DFT results

spinel HgCr₂O₄ was studied in r²SCAN+U, where its saturation magnetization equals 0.85 T.
Within r2SCAN, orthorhombic LaFeIn₂ [Cmcm] is found to have a main component Vzz of the EFG tensor at In of 10.2 ×10²¹ V/m², an indium electric field gradient (EFG) asymmetry parameter of 0.14, an absolute value of the nuclear quadrupole coupling constant of indium of 190 MHz and a maximum indium nuclear quadrupole resonance (NQR) frequency of 31.7 MHz.